DFT results

* Na3BrF2 (space group P-3m1): DFT (LDA) calculated smallest direct gap 2.228 eV
* monoclinic CaFe3ZnAl (space group P2/m, no. 10): DFT-PBEsol calculated band gap 0.0 eV
* TaMo2N (space group C2/m): DFT-HSE06 density of states within about 0.2 eV of the Fermi level 0.384 states/eV per atom, mean Fermi velocity 6.392 10⁵ m/s, shear modulus (Hill average) 135.9 GPa, Young's modulus (Hill average) 355.3 GPa, Poisson's ratio (Hill average) 0.307, longitudinal speed of sound in a polycrystal 6.364 km/s
* Sn4PbSe5 (space group I4/m), at 2 GPa: DFT-r2SCAN lowest optical phonon at the zone centre (negative if imaginary) -32.20 cm⁻¹
* rhombohedral MnPbO3 (space group R-3, no. 148): DFT-HSE06 (remark: doubtful: it relaxed to a cell whose proportions differ from the given one's by over 8%) volume 17 Å³ per atom
* trigonal Sc3Zn2Ga (space group P-3m1, no. 164): DFT-PBEsol density of states within about 0.2 eV of the Fermi level 0.796 states/eV per atom
* rhombohedral CaLa2TiO6 (space group R-3, no. 148): DFT-r2SCAN density 5.639 g/cm³, mean distance to the nearest neighbour 2.079 Å, lattice constant a 5.851 Å, lattice constant c 13.76 Å, mean distance from the Ti site to its 6 nearest neighbours 1.968 Å
* cubic Ti4Pt4SnSi3 (space group P-43m, no. 215): LAK hole mass (harmonic mean over directions) 0.672 m_e
* 4H-ZnS (space group P63mc, no. 186), uniaxial [11-20] strain of -2%: MVS calculated smallest direct gap 3.342 eV [expt.: unstrained ZnS (4H, P63mc): band gap 3.85 eV]
* tetragonal Cs4CuAg3Po4 (space group I-42m, no. 121): PET-MAD-S 1.6 (machine-learned potential) energy of formation -0.6 eV per atom
* cubic ScAlRh2 (space group Fm-3m, no. 225): DFT-HSE06 density of states within about 0.2 eV of the Fermi level 0.101 states/eV per atom
* monoclinic YScAl2N4 (space group C2/m, no. 12), biaxial ε_∥ = +2.4%, (010) plane: DFT-PBEsol static permittivity 41
* monoclinic InAlB2N4 (space group Pm, no. 6), uniaxial [001] strain of -1.5%: DFT-r2SCAN energy relative to the unstrained cell 2.737 meV/atom, uniaxial stress, positive in tension -6.236 GPa
* tetragonal GaGe2P (space group I-42d, no. 122): PET-OMat-S (machine-learned potential) volume 23 Å³ per atom
* tetragonal Nb4Si3GeSe4 (space group I-42m, no. 121): optB88-vdW volume 19 Å³ per atom
* monoclinic Lu3HfPd4 (space group Cm, no. 8): DFT-r2SCAN volume 20 Å³ per atom